SiO2 (silica) (#230)
functional: HSE06
Young's modulus in HSE06: 102 GPa
shear modulus in HSE06: 38 GPa
bulk modulus: 102 GPa
measured: SiO2 (amorphous): shear modulus 30 GPa; SiO2 (amorphous, fused quartz): Young's modulus 73 GPa; SiO2 (amorphous, fused silica): bulk modulus 38 GPa

Al2MnLa2SrO9 (#129)
functional: HSE06
Young's modulus in HSE06: 335 GPa
shear modulus in HSE06: 136 GPa
bulk modulus: 204 GPa

GaVO4 (gallium vanadate) (#152)
functional: HSE06
Young's modulus in HSE06: 34 GPa
shear modulus: 16 GPa
bulk modulus: 13 GPa
shear modulus of the softest plane and direction: 9.3 GPa

ReTaBaNaO6 (#186)
functional: HSE06
Young's modulus in HSE06: 205 GPa
shear modulus in HSE06: 79 GPa
bulk modulus: 162 GPa

Mg3VO4 (Pm-3m)
functional: HSE06
Young's modulus in HSE06: 305 GPa
shear modulus in HSE06: 127 GPa
bulk modulus in HSE06: 173 GPa
Young's modulus over density: 74.3 GPa cm³/g

WMoO6 (P212121)
functional: HSE06
Young's modulus in HSE06: 99 GPa
shear modulus in HSE06: 38 GPa
bulk modulus: 85 GPa